rev-vdW-DF2 predicts that Al_S in free-standing monolayer 2H-WS2 (remark: not checked against measurements) has a formation energy when neutral (from fcc Al and α-S) of 4.08 eV.
r²SCAN+rVV10 gives OH on Se's site in free-standing monolayer 2H-WSe2 (remark: not checked against measurements) a formation energy when neutral (from O2 gas, H2 gas and solid Se) of -0.31 eV.
rev-vdW-DF2 predicts that Y on Mo's site in free-standing monolayer 2H-MoS2 (remark: not checked against measurements) has a ΔHf(q = 0) vs hcp Y and bcc Mo of 1.13 eV.